First-principles data

CeGa2Ni (Cmmm, No. 65) | r2SCAN (remark: the magnetic order is undecided) | max. atomic moment 0.86 μ_B | spontaneous magnetization 0.00 T | abs((N_↑ − N_↓)/(N_↑ + N_↓)) at EF 0.00 % | magnetic energy difference ΔE = E_other − EFM (lowest-energy other order) -3 meV per magnetic atom
O3SrZn2 (Immm, No. 71) | AFQMC on cohesion (with the RPA's size correction) | auxiliary-field QMC cohesive energy E_coh 4.23 eV per atom | correlation share of E_coh 39.9 %
O8SrV3 (C2/m, No. 12) | r2SCAN+U | ρ 3.62 g/cm3 | ΔE vs. competing phases 10 meV/atom
CrMoS4 (P-6m2, No. 187) | r2SCAN+rVV10 | formation enthalpy -0.8 eV per atom
ZrGe2O6 (P42/mnm) | r2SCAN | compression modulus 232 GPa
Au7Pd3 (C2/m, No. 12) | r2SCAN | shear modulus μ 30 GPa | Young's modulus 84 GPa
O5Pb3Ti (Pmmn, No. 59) | r2SCAN+rVV10 | formation enthalpy -2.0 eV per atom
MgMnTi2O6 (R-3) | r2SCAN+U | compression modulus 177 GPa